DFT results

When As incorporated on the O sublattice (As_O) in monoclinic hafnium(IV) oxide (3-fold Hf-coordinated O site, mean distance 2.08 Å, total magnetic moment 0 μB for q = +3 and 1 μB for q = +2, metastable configuration for q = +3) is calculated with r2SCAN (remark: it has rearranged away from the named sites; one charge is never the lowest (negative U); such values missed their lab check), the emission FWHM at 0 K for electron capture in charge state +3 is 0.45 eV.

When N incorporated on the O sublattice (N_O) in InGaZnO4 (indium gallium zinc oxide) (space group P2/m, No. 10) (cation-ordered structure, O site coordinated by 2 Ga + 2 Zn (mean distance 1.99 Å), total magnetic moment 2 μB for q = +3 and 1 μB for q = +2) is calculated with DD-r2SCAN (remark: one charge is never the lowest (negative U); the spin is unsure; an unsure charge correction; such values missed their lab check), the emission FWHM at 0 K for electron capture in charge state +3 is 0.50 eV.

When a vacancy on the O sublattice (V_O) in m-zirconium(IV) oxide (O site with Zr coordination number 3 and average bond distance 2.09 Å, supercell moment 0 μB for charge +2, 1 μB for charge +1) is calculated with DD-r2SCAN (remark: such values missed their lab check), the emission FWHM at 0 K for electron capture in charge state +2 is 0.52 eV.

We ran HISS on a vacancy of N in beta-Si3N4 (space group P63/m) (on the N site with 3 Si neighbours at a mean 1.73 Å, net spin 0 μB at charge +1 and 1 μB at charge 0) (remark: such values missed their lab check) and found that its emission FWHM at 0 K for electron capture in charge state +1 is 0.60 eV and its PL FWHM (0 K, hole capture, initial charge 0) is 0.55 eV.

When S incorporated on the O sublattice (S_O) in alpha-aluminum(III) oxide (space group R-3c, No. 167) (total magnetization (μB): 1 for q = +5, 0 for q = +4) is calculated with HSE06 (remark: it has rearranged away from the named sites; an unsure charge correction; such values missed their lab check), the emission FWHM at 0 K for electron capture in charge state +5 is 0.63 eV.

We ran HISS on a substitutional Ru atom (Ru_Ge) in α-germanium (total magnetization (μB): 0 for q = 0, 1 for q = -1) (remark: such values missed their lab check) and found that its PL FWHM (0 K, hole capture, initial charge -1) is 0.11 eV.

We ran HISS on the vacancy-vacancy pair (V_O–V_Si) in alpha-quartz silicon(IV) oxide (total magnetization (μB): 1 for q = -1, 0 for q = -2) (remark: it has rearranged away from the named sites; such values missed their lab check) and found that its emission FWHM at 0 K for electron capture in charge state -1 is 0.67 eV.

When Ta on Ga's site in wurtzite GaN (space group P63mc) (net spin 0 μB at charge +2 and 1 μB at charge +1) is calculated with HISS (remark: such values missed their lab check), the PL FWHM (0 K, hole capture, initial charge +1) is 0.46 eV.

We ran HISS on S incorporated on the O sublattice (S_O) in B1 magnesium monoxide (total magnetization (μB): 1 for q = +1, 0 for q = 0) (remark: such values missed their lab check) and found that its emission FWHM at 0 K for electron capture in charge state +1 is 0.68 eV.

When In on Si's site next to a vacancy of Si in diamond cubic Si (space group Fd-3m) (net spin 2 μB at charge -1 and 1 μB at charge -2) is calculated with HSE06 (remark: it has rearranged away from the named sites; the spin is unsure; such values missed their lab check), the PL FWHM (0 K, hole capture, initial charge -2) is 0.08 eV.

We ran HISS on Be incorporated on the C sublattice (Be_C) in 4H-carborundum (space group P63mc, No. 186) (at the k site of C, total magnetic moment 3 μ_B for q = +1 and 2 μ_B for q = 0) (remark: one charge is never the lowest (negative U); the same atoms are lower as another defect; the spin is unsure; such values missed their lab check) and found that its emission FWHM at 0 K for electron capture in charge state +1 is 0.45 eV and its PL FWHM (0 K, hole capture, initial charge 0) is 0.43 eV.

When interstitial C in β-Ga2O3 (space group C2/m) (net spin 1 μB at charge +1 and 0 μB at charge 0, in a metastable form at charge +1) is calculated with DD-r2SCAN (remark: one charge is never the lowest (negative U); the host also self-traps holes; such values missed their lab check), the PL FWHM (0 K, hole capture, initial charge 0) is 0.58 eV.

When Cu incorporated on the In sublattice (Cu_In) in bixbyite diindium trioxide (6-fold O-coordinated In site, mean distance 2.18 Å, total magnetic moment 2 μB for q = 0 and 1 μB for q = -1, metastable configuration for q = -1) is calculated with HSE06 (remark: the host also self-traps holes; such values missed their lab check), the PL FWHM (0 K, hole capture, initial charge -1) is 0.43 eV.

We ran DD-r2SCAN on a vacancy of In in CuAu-I ordered InGaAs2 (space group P-4m2) (net spin 2 μB at charge -1 and 1 μB at charge -2) (remark: such values missed their lab check) and found that its PL FWHM (0 K, hole capture, initial charge -2) is 0.09 eV.

When a vacancy on the O sublattice (V_O) in hexagonal lanthanum sesquioxide (4-fold La-coordinated O site, mean distance 2.39 Å, total magnetic moment 0 μB for q = +2 and 1 μB for q = +1, metastable configuration for q = +1) is calculated with DD-r2SCAN (remark: such values missed their lab check), the emission FWHM at 0 K for electron capture in charge state +2 is 0.46 eV.

We ran DD-r2SCAN on vanadium in an interstitial position in zinc-blende SiGe (space group F-43m, No. 216) (ordered compound, not a random alloy, M_tot(q = +2) = 3 μB, M_tot(q = +1) = 4 μB) (remark: such values missed their lab check) and found that its emission FWHM at 0 K for electron capture in charge state +2 is 0.04 eV and its PL FWHM (0 K, hole capture, initial charge +1) is 0.04 eV.

We ran HSE06 on a vacancy on the Zn sublattice (V_Zn) in wurtzite zinc monoxide (space group P63mc, No. 186) (total magnetization (μB): 3 for q = +1, 2 for q = 0) (remark: such values missed their lab check) and found that its emission FWHM at 0 K for electron capture in charge state +1 is 0.31 eV.

We ran DD-r2SCAN on C in an interstitial position (C_i) in wurtzite aluminium nitride (space group P63mc, No. 186) (total magnetization (μB): 1 for q = +1, 2 for q = 0) (remark: the spin is unsure; such values missed their lab check) and found that its emission FWHM at 0 K for electron capture in charge state +1 is 0.59 eV and its PL FWHM (0 K, hole capture, initial charge 0) is 0.67 eV.

We ran r2SCAN on Co incorporated on the Al sublattice (Co_Al) in zinc-blende aluminium arsenide (total magnetization (μB): 2 for q = 0, 3 for q = -1) (remark: such values missed their lab check) and found that its emission FWHM at 0 K for electron capture in charge state 0 is 0.13 eV.

We ran DD-r2SCAN on Au incorporated on the Ga sublattice (Au_Ga) in zinc-blende gallium monophosphide (space group F-43m, No. 216) (total magnetization (μB): 1 for q = -1, 0 for q = -2) (remark: such values missed their lab check) and found that its emission FWHM at 0 K for electron capture in charge state -1 is 0.13 eV and its PL FWHM (0 K, hole capture, initial charge -2) is 0.13 eV.